Calculated properties

We ran HSE06 on Be2Si2As3P (C2) (remark: doubtful: it includes the strain energy of another functional's geometry) and found that its excess enthalpy over a mechanical mixture of I-42d BeSiP2 and I-42d BeSiAs2 is 4.235 meV atom⁻¹.